Calculated properties

According to PBEsol, GaAlCs₂F₈ (space group I4/mmm) (remark: doubtful: the cell and its end members may not have kept one structure) has an energy of mixing from CsAlF4 and CsGaF4 in the P4/mmm structure of 1.098 meV/atom.